YZn2 (space group Fd-3m) (at the lattice parameters of HfZn2) was studied in DFT-PBEsol, where its DOS within ~0.2 eV of EF equals 0.559 states/eV per atom, its G_VRH equals 65.88 GPa, its modulus of elasticity (Hill average) equals 171.1 GPa, its elastic modulus C11 equals 222.1 GPa, its elastic modulus C12 equals 101.6 GPa and its elastic modulus C44 equals 69.90 GPa.